First-principles data

ReAuGa2 (Pmma) / DFT-HSE06 / calculated bandgap energy 0.0 eV
Sr5Au4Ge(101) slab (P4/mmm), thickness t = 11.0 Å / DFT-HSE06 / calculated bandgap energy 0.0 eV
LN-type zinc tin trioxide / DFT-HSE06 / calculated bandgap energy 3.2 eV [experimental value: band gap = 3.4 eV]
Pt2Cu, (0001)-cut slab, around 13 angstroms thick, outermost platinum swapped out for palladium / HSE12 / calculated bandgap energy 0.0 eV
Ba4TeI4 (C2/m) / BEEF-vdW / calculated bandgap energy 0.0 eV
NaGdSe2 (R-3m), (11-20) surface, 6.2 Å film / HSEsol / calculated bandgap energy 1.9 eV
Y2IrNi(010) slab (Amm2), thickness t = 11.6 Å / DFT-HSE06 / calculated bandgap energy 0.0 eV
Zr3Au2Zn4 (C2/m) / DFT-HSE06 / calculated bandgap energy 0.0 eV
CoRh3Pt2Al8 (Cm) / TM / calculated bandgap energy 0.0 eV
Zr2PdAl3(10-10) slab (P63/mmc), thickness t = 9.2 Å / HSEsol+SOC / calculated bandgap energy 0.0 eV
RhSn4(101) slab (P4/nbm), thickness t = 8.5 Å / DFT-PBEsol / calculated bandgap energy 0.0 eV
NaCd2InS4 (I-42m), (100) surface, 15.1 Å film / MS1 / calculated bandgap energy 1.7 eV
VFe4Pt5(110) slab (P4/mmm), thickness t = 7.6 Å / optB88-vdW (remark: doubtful) / calculated bandgap energy 0.0 eV
Ga5N2P2Sb (R3m) / HISS+SOC / calculated bandgap energy 0.0 eV
Au2SnSb(11-20) slab (R3m), thickness t = 8.3 Å / HISS+SOC / calculated bandgap energy 0.0 eV
SrMg2I6 (C2/m) / rev-vdW-DF2 / calculated bandgap energy 3.2 eV
Ni3AuZn2(110) slab (P4/mmm), thickness t = 4.0 Å / DFT-PBEsol / calculated bandgap energy 0.0 eV
Hf2InB2 (Cmmm) / DFT-PBEsol / calculated bandgap energy 0.0 eV
YNbSe4 (I41/a) / DFT-PBEsol / calculated bandgap energy 0.3 eV
Nb7Ru (I4/mmm), (100) surface, 9.1 Å film / HSE12s / calculated bandgap energy 0.0 eV
Zr2Al3(100) slab (Fdd2), thickness t = 9.6 Å / N12 / calculated bandgap energy 0.0 eV
RbMgAgTe2(100) slab (I-4m2), thickness t = 6.7 Å / SOGGA / calculated bandgap energy 0.6 eV
Rh2CoAl (P3m1) / DFT-HSE06 / calculated bandgap energy 0.0 eV
Ti2Rh(001) slab (Cmcm), thickness t = 4.3 Å / DFT-HSE06 / calculated bandgap energy 0.0 eV [experimental value: bulk Ti2Rh (phase not stated): band gap = 0 eV (a metal, no gap)]
Sr2PtIn6 (P-3m1), (10-10) surface, 22.8 Å film / DFT-HSE06 / calculated bandgap energy 0.0 eV
PdNiIn3 (P-3m1), (10-10) surface, 11.5 Å film / HSEsol / calculated bandgap energy 0.0 eV
Lu2Ni2In (P4/mbm) / DFT-HSE06 / calculated bandgap energy 0.0 eV
Ge11C(100) slab (C2), thickness t = 12.2 Å / DFT-HSE06 / calculated bandgap energy 0.0 eV
HfCrFeAl (F-43m), (110) surface, 6.5 Å film / mBEEF (remark: doubtful) / calculated bandgap energy 0.0 eV
PtNi2Ag3O6(010) slab (C2/m), thickness t = 9.0 Å / DFT-HSE06 (remark: doubtful) / calculated bandgap energy 0.4 eV
gallium orthovanadate(001) slab (C2/m), thickness t = 6.2 Å / HISS / calculated bandgap energy 4.5 eV
CsKS (P4/nmm) / DFT-PBEsol / calculated bandgap energy 2.4 eV